DFT results

We ran rev-vdW-DF2//r2SCAN+rVV10 on the reaction Zr* + 4 F* + 4 CH3OH(g) → Zr vacancy + Zr(OCH3)4(g) + 4 HF(g) at a top Zr atom (originally bonded to 6 F) on beta-ZrF4 (-111) (1.80 nm² cell) (remark: r2SCAN+rVV10 missed its lab check on which materials etch) and found that its overall reaction energy per atom removed is 3.84 eV.
When the reaction Sc* + 3 F* + 2 Si(CH3)3(OCH3)(g) → Sc vacancy + ScF(OCH3)2(g) + 2 SiF(CH3)3(g) at a top Sc atom (originally bonded to 6 F) on sixfold-coordinated site on ScF3(100) (1.62 nm² cell) is calculated with rev-vdW-DF2//r2SCAN+rVV10 (remark: r2SCAN+rVV10 missed its lab check on which materials etch; includes a rearrangement of the surface; the vacancy's form may be peculiar to r2SCAN+rVV10), the overall reaction energy per atom removed is 4.32 eV.
We ran r2SCAN+rVV10 on the reaction Hf* + 4 F* + 3 Hacac(g) → Hf vacancy + HfF(acac)3(g) + 3 HF(g) at a top Hf atom (originally bonded to 6 F; already out on the surface, 6.3 Å from its lattice site) on fluorinated (-111) surface of monoclinic HfO2 with 18.3 F atoms per nm² (in a rebuilt form of the surface, 1.31 nm² cell) (remark: this method missed its lab check on which materials etch; the surface has many rebuilt forms, and lower ones may exist; the surface is metastable, as it has a lower form) and found that its overall reaction energy per atom removed is 2.28 eV.